Simulation summary

r²SCAN+rVV10 predicts that Cl1 I2 Zr1 [Amm2, no. 38] has an energy above hull of 18 meV/atom, a cohesive energy of 3.98 eV/atom, a density of 4.39 g/cm³ and a formation energy with spin-orbit coupling of -1.418 eV/atom.